- (110) Sn4Au surface (I41/a), 6.6 Å slab: DFT (LDA) N(E) within ~0.2 eV of EF 0.462 states/eV per atom
- CuRu4Zr5 (P4/mmm): BEEF-vdW N(E) within ~0.2 eV of EF 0.500 states/eV per atom